DFT results

h-FeScO3 by a test of r²SCAN+U's magnetic order (no splitting calculated) (remark: not an altermagnet, but too close in energy to one to be ranked) -> mean altermagnetic splitting in HSE06 0.000 eV
Li10Fe6V(PO4)8 [No. 1] by r²SCAN+U -> calculated band gap 1.7 eV
RuSiO4 [No. 113] by r2SCAN -> net moment 0.0 μB/atom
Ge2S4F [No. 3] by r²SCAN+rVV10 -> volume 22 Å³/atom
V2Mn2C [No. 129] by r2SCAN -> volume 12 Å³/atom
Pb2Ni3O9 [No. 197], (111) surface plane by r2SCAN -> surface energy 0.9 J/m2
CuHgPCl [No. 12] by r²SCAN+rVV10 -> volume 21 Å³/atom
CaNb3O6 [No. 71], (100) surface plane by r2SCAN -> surface energy 0.8 J/m2
BaSrHf2N4 [No. 11] by r2SCAN -> density 7.67 g/cm³, energy above competing phases 3 meV/atom, cohesive energy 6.06 eV/atom
Sn2VO3(BO3) [P21] by r²SCAN+rVV10 -> largest atomic moment 1.47 μB, magnetisation 0.00 T, lead of parallel spins over the best other order -1 meV per magnetic atom
Mn2FeRu [No. 123], (111) surface plane by r2SCAN -> surface energy 2.1 J/m2
Sc5Co2Pd4Sn2Sb3 [I-4m2] by r2SCAN -> shear modulus 53 GPa, Young's modulus 137 GPa
YCu3O6 [No. 206] by r2SCAN -> net moment 0.0 μB/atom
Ti12Mn12N5 [No. 216] by r2SCAN -> energy of formation -0.7 eV/atom
CsTaS4 [No. 8] by r2SCAN -> volume 40 Å³/atom
SnGeSe2 [No. 26] by a photovoltaic cell's simulation (drift-diffusion, with HSE06's gap and AMSET on r²SCAN's bands) -> cell efficiency under the laser at 450 nm 17.9 %, fill factor under the laser at 450 nm 77 %, short-circuit current per watt under the laser at 450 nm 363 mA/W, open-circuit voltage under the laser at 450 nm 0.64 V
Cs2Sn2Se3 [No. 198] by HSE06 -> calculated band gap 2.3 eV
Ru2O3(SO4) [No. 2] by r²SCAN+rVV10 -> calculated least direct gap 0.17 eV
CoBe3O [No. 115] by r2SCAN -> largest atomic moment 1.65 μB, magnetisation 0.00 T, size of the spin polarisation at Fermi level 0.00 %, lead of parallel spins over the best other order -32.3 meV per magnetic atom
TiSO4 [P1] by r²SCAN+U+rVV10 -> volume 15 Å³/atom
VMn2Co3B3 [Pmma] by r2SCAN -> energy above competing phases 39 meV/atom, states at Fermi level 0.38 per eV per atom
Ca3MoO5 [Cmcm] by r²SCAN+U -> energy of formation -2.8 eV/atom
SbF3 [Ama2], (010) surface by r2SCAN -> ionization energy 7.9 eV
magnesium selenide (MgSe) [No. 220] by r2SCAN -> net moment 0.0 μB/atom